{"compound": "lanthanum manganese palladium antimonide La2MnPd3Sb4", "space_group": "C222", "system": "Sb-site As (AsSb) (site 2 of 3), 1 in 12", "method": "r2SCAN", "remark": "not the ground state", "density of states within about 0.4 eV of the Fermi level [states/eV per atom]": 0.369, "spin polarisation near the Fermi level [%]": -3.39, "net spin moment of the cell [μB]": 13.12, "largest spin moment on one atom [μB]": 4.186}
{"compound": "intermetallic FeCoPt2", "space_group": "Cmmm", "system": "Fe-site Ru (RuFe), 1 in 8", "method": "PBEsol", "density of states within about 0.4 eV of the Fermi level [states/eV per atom]": 1.020, "spin polarisation near the Fermi level [%]": -43.93, "net spin moment of the cell [μB]": 41.07, "largest spin moment on one atom [μB]": 2.983}
{"compound": "manganese iridium cobalt germanide MnIrCoGe", "space_group": "F-43m", "method": "r2SCAN-L", "density of states within about 0.4 eV of the Fermi level [states/eV per atom]": 0.274, "spin polarisation near the Fermi level [%]": 91.06, "largest spin moment on one atom [μB]": 3.378}
{"compound": "Mo2TiSi2C5", "space_group": "P3m1", "system": "neutral C vacancy (VC) (site 2 of 5), 40-atom cell", "method": "HSE06", "density of states within about 0.4 eV of the Fermi level [states/eV per atom]": 0.348}